Calculated properties

Within r2SCAN, the (010) face of MgRh3In2 in Cmmm (6.7-Å-thick slab) is found to have a calculated band gap of 0.00 eV.
A Ta_{Ag} center in silver aluminium sulfide (AgAlS2) in P3m1 (1 of 9 replaced) was studied in SOGGA (remark: doubtful: the moment doesn't fit the electron count, so bands are partly filled on this k-mesh), where its net spin moment of the cell equals 3.481 μB and its largest spin moment on one atom equals 1.390 μB.
MnRe5Cd2Ge4 in Cmmm was studied in PBEsol+DMFT (remark: not the ground state), where its largest lasting moment of a d shell in the paramagnet equals 3.118 μB and its largest instantaneous moment of a d shell equals 3.344 μB.
Co3AgCu2 in Pm was studied in r2SCAN+rVV10, where its density of states within about 0.4 eV of the Fermi level equals 0.659 states/eV per atom, its spin polarisation near the Fermi level equals -58.19 % and its largest spin moment on one atom equals 1.988 μB.
Within vdW-DF2, Na2Cd2PBi in Cm is found to have a calculated band gap of 0.00 eV.
Within LDA, Mg2RuIn in P6_3/mmc is found to have a density of states within about 0.2 eV of the Fermi level of 0.542 states/eV per atom.
Within PET-OMat-S (machine-learned potential), MgSc5Cu4Ni2 in Cm is found to have a transverse speed of sound in a polycrystal of 2.707 km/s and an elastic Debye temperature of 354.7 K.
Within HSE12s, a Cd_{In} center (site 2 of 3) in In3B3P5As in P3m1 (1 of 9 replaced) is found to have a density of states within about 0.4 eV of the Fermi level of 0.084 states/eV per atom.
Within LDA, the (101) face of silver(II) fluoride (AgF2) in I4/mcm (8.6-Å-thick slab) (remark: doubtful: it includes the strain energy of another functional's geometry) is found to have a surface energy of 0.46 J/m2.
A neutral P-on-Ga antisite (next to 2 P and 2 Sb) in Ga8P5Sb3 in R3 (32-atom cell, from the pure elements) was studied in LDA (remark: doubtful: it includes the strain energy of another functional's geometry), where its formation energy equals 1.45 eV.
RbMgAuTe2 in Cmme was studied in BLYP+D3(BJ), where its mean electron effective mass equals 0.33 m_e.
A neutral Ba vacancy (site 2 of 2) in Ba2NiGe in R3m (28-atom cell) was studied in HSE06, where its density of states within about 0.4 eV of the Fermi level equals 0.653 states/eV per atom.